DFT results

| Formula | Space group | System | Theory | Remark | net magnetization [μB per atom] |
|---|---|---|---|---|---|
| tetragonal CoNi4 | I4/m | (001) surface, 6.9 Å thin film | HSE | doubtful: the cells may be in different spin or electronic states, so their differences needn't come from the stated change | 1.10 |
| monoclinic Ni3AlAg2Cu9 | Cm | - | mBEEF | - | 0.08 |
| tetragonal Y2CoAl | P4/mmm | - | PBEsol+SOC | - | 0.16 |
| trigonal MnSeTe | P3m1 | - | HSE | - | 1.02 |
| FePt2Ni8 | - | (100)-oriented film, slab thickness of about 12 Å, indexed in the ordered cell, Pt atoms nearest the surface replaced with Pd | AM05 | - | 0.79 |
| monoclinic La3FeAu | C2/m | (010) surface, 7.7 Å thin film | r2SCAN+rVV10 | - | 0.10 |
| Co3Si2Ge | P-3m1 | - | DFT-LDA | - | 0.21 |
| Sr2CeIrO6 | P21/c | (010) surface, 5.8 Å film | r²SCAN | - | 0.10 |
| hexagonal La2CrAl3 | P6_3/mmc | (10-10) surface, 4.9 Å thin film | GGA-PBEsol | - | 0.45 |
| monoclinic Fe10CoPd | C2/m | - | HSE12s | - | 2.88 |
| rhombohedral FeNi6 | R-3 | (10-11) surface, 8.2 Å thin film | GGA-PBEsol | - | 0.96 |
| monoclinic FePd4Co3Pt | Cm | - | HISS | - | 1.30 |